First-principles data

r2SCAN+rVV10//rev-vdW-DF2 gives the reaction Ru(CH2CHCHCH2)(PhEt)* + O* → Ru(cyclo[C(CHCH3)CHCHCHCHCH])(CH2CHCHCH2)* + OH* on Ru(0001) precovered with 7.5 O per nm² (1.59 nm² cell, PhEt: ethylbenzene) (remark: the same calculation in rev-vdW-DF2 missed its lab check on clean surfaces' barriers; the barrier may be far too high, as the path may not begin at the reactant's lowest pose; the barrier may be too low, as DFT didn't follow the whole path; the clean surface's cell may differ in width) an energy of the transition state less that on the clean surface, both relative to the gas of 1.38 eV. r2SCAN+rVV10//rev-vdW-DF2 predicts that the reaction H2O2* → OOH* + H* on Rh(111) precovered with 1.9 (MeCp) per nm² (1.57 nm² cell) (remark: the same calculation in rev-vdW-DF2 missed its lab check on clean surfaces' barriers; the slab's lower magnetic state isn't used; the clean surface's value is doubtful; the clean surface's cell may differ in width) has an energy of the transition state less that on the clean surface, both relative to the gas of 0.03 eV.